PtGe2 (P21/c) by DFT-r2SCAN → ε2^inter(0.5 eV) 85, ε2^inter(0.75 eV) 53, ε2^inter(1 eV) 35, ε2^inter(1.25 eV) 23, ε2^inter(1.5 eV) 17, ε2^inter(2 eV) 14
WNi₂Ir (Pmmn, no. 59) by DFT-r2SCAN → ε2^inter(0.5 eV) 69, ε2^inter(0.75 eV) 50, ε2^inter(1 eV) 42, ε2^inter(1.25 eV) 37, ε2^inter(1.5 eV) 39, ε2^inter(2 eV) 41
La₂Pt₃Ga₆ (P6̄2m, no. 189) by DFT-r2SCAN → ε2^inter(0.5 eV) 98, ε2^inter(0.75 eV) 78, ε2^inter(1 eV) 46, ε2^inter(1.25 eV) 25, ε2^inter(1.5 eV) 25, ε2^inter(2 eV) 11
Pd₁₂AgBi₃ (P4/mmm, no. 123) by DFT-r2SCAN → ε2^inter(3 eV) 12, ε2^inter(5 eV) 6.4
Ca₃MgAl₃Ge₂ (P6̄2m, no. 189) by DFT-r2SCAN → ε2^inter(0.5 eV) 16, ε2^inter(0.75 eV) 17, ε2^inter(1 eV) 43, ε2^inter(1.25 eV) 31, ε2^inter(1.5 eV) 30, ε2^inter(2 eV) 29
CaLaPd₂Zn₂ (P3̄m1, no. 164) by DFT-r2SCAN → ε2^inter(3 eV) 7.6, ε2^inter(5 eV) 3.8
Ti₂Cu₃Al (P6₃/mmc, no. 194) by DFT-r2SCAN → ε2^inter(3 eV) 9.1, ε2^inter(5 eV) 6.9
Sr₂RuIrSi₂ (P4̄m2, no. 115) by DFT-r2SCAN → ε2^inter(0.5 eV) 9.1, ε2^inter(0.75 eV) 11, ε2^inter(1 eV) 21, ε2^inter(1.25 eV) 19, ε2^inter(1.5 eV) 16, ε2^inter(2 eV) 8.8
La3Ni2O7 (Cmcm) by r2SCAN+U → ε2^inter(0.5 eV) 5.7, ε2^inter(0.75 eV) 7.4, ε2^inter(1 eV) 2.9, ε2^inter(1.25 eV) 1.9, ε2^inter(1.5 eV) 1.6, ε2^inter(2 eV) 1.5
Sc2ZnP (Amm2) by DFT-r2SCAN → ε2^inter(3 eV) 12, ε2^inter(5 eV) 9.5
Hf₃NiBe₂Al₃ (P6̄2m, no. 189) by DFT-r2SCAN → ε2^inter(3 eV) 13, ε2^inter(5 eV) 9.1
Sc₃Ru₂Si₃ (Cmcm, no. 63) by DFT-r2SCAN → ε2^inter(3 eV) 15, ε2^inter(5 eV) 8.3